| Crystal | Symmetry | System | Theory | Remark | Result | expt. |
|---|---|---|---|---|---|---|
| ZnTeO4 | P2/c | at 8 GPa | RS-DDH | - | calculated energy band gap 3.63 eV | - |
| Ni6Zr2HfSc3 | #12 | +1% biaxial strain in the (001) plane | PET-MAD-S 1.6 (machine-learned potential) | - | strain energy 2.621 meV per atom; avg. in-plane stress (+ = tension) 1.117 GPa | - |
| SrMg4AsP7 | P1 | - | r²SCAN | - | formation energy from the elements -0.60 eV atom⁻¹ | - |
| rock-salt SnAs | - | at 3 GPa | PET-OMAD-S (machine-learned potential) | - | bulk modulus 83 GPa | - |
| anatase (TiO2) | - | +1.5% uniaxial strain along [100] | PBEsol+U | - | calculated minimum vertical band gap 2.740 eV | unstrained TiO2 (anatase, I41/amd): smallest direct gap = 3.5 eV |
| 27R-SiC | - | +3% uniaxial strain along [1-100], other dimensions held | r²SCAN | - | strain energy 14.61 meV per atom; uniaxial stress σ (positive in tension) 14.77 GPa | - |
| Al2Ga2AsSb3 | #160 | on the lattice of Ga2Al2PSb3 | PBEsol | - | calculated energy band gap 0.00 eV | - |
| CsLiCdS2 | P3m1 | - | PET-MAD-S 1.6 (machine-learned potential) | - | formation energy from the elements -1.24 eV atom⁻¹ | - |
| PbCu2Te3 | #44 | - | SevenNet-0 (machine-learned potential) | doubtful: it relaxed to a cell whose proportions differ from the given one's by over 8%; without LO-TO splitting | maximum zone-center phonon frequency (no LO-TO splitting) 184 cm⁻¹ | - |
| K3GaP2O8 | C2/m | - | r²SCAN | doubtful | hole conductivity effective mass (directional harmonic mean) 1.962 mₑ | - |
| Al3In4As2Sb5 | #160 | - | PET-OMat-S (machine-learned potential) | - | formation energy from the elements -0.15 eV atom⁻¹ | - |
| NbGaO4 | #82 | - | PBEsol | - | lowest zone-center optical phonon frequency (negative if imaginary) 28.62 cm⁻¹; average electronic part of the relative permittivity 2.444; directionally averaged long-wavelength refractive index 1.563; Δn (ne − no) 0.000 | - |
| Hg3BeMg2Te6 | #156 | - | r²SCAN | without LO-TO splitting | maximum zone-center phonon frequency (no LO-TO splitting) 457 cm⁻¹ | - |
| HfIr2Zn | Fm-3m | - | PBEsol | - | cell volume per atom 15.2 Å³/atom | - |
| Ca2PoTe | P4/mmm | - | MN15-L | - | calculated energy band gap 1.71 eV | - |
| Sr2CaTe3 | P-3m1 | - | PET-OMAD-S (machine-learned potential) | - | lowest zone-center optical phonon frequency (negative if imaginary) 65.66 cm⁻¹; mean phonon thermal conductivity κph at a temperature of 300 K 5.578 W/m-K; κL perpendicular to c at 300 K 5.540 W/m-K; lattice thermal conductivity parallel to c (300 K) 5.652 W/m-K; orientation-averaged phonon thermal conductivity at 300 K for isotopically pure material 5.722 W/m-K | - |
| SrZnInGe2 | Imm2 | - | PET-OMAD-S (machine-learned potential) | - | formation energy from the elements -0.31 eV atom⁻¹ | - |
| SnAg4Sb | #123 | +1.5% biaxial strain in the (110) plane | HSE06 | doubtful: the k-mesh, or the interpolation on it, may be too coarse | lowest zone-center optical phonon frequency (negative if imaginary) 40.26 cm⁻¹ | - |
| Zn2Cd2MgTe5 | #119 | - | PBEsol | - | stiffness matrix element C13 36.35 GPa; stiffness matrix element C33 57.86 GPa; stiffness matrix element C44 21.12 GPa; Poisson's ratio (Voigt–Reuss–Hill average) 0.333; polycrystalline P-wave velocity 3.477 km s⁻¹; vt (polycrystal) 1.742 km s⁻¹ | - |
| GaSbSSe2 | #156 | - | r2SCAN+rVV10 | - | formation energy from the elements -0.42 eV atom⁻¹ | - |
| Bi2CdTe2Se2 | #5 | - | PBEsol | - | mean Bi–neighbor distance (2 nearest neighbors) 2.845 angstrom | - |
| GeSi4 | #12 | - | GFN1-xTB (tight binding) | - | cell volume per atom 22.5 Å³/atom | - |
| Au2K3Br | #123 | - | MACE-MPA-0 (machine-learned potential) | - | formation energy from the elements -0.80 eV atom⁻¹ | - |
| LiCsSe | #129 | - | PBEsol | - | bulk modulus 21 GPa | - |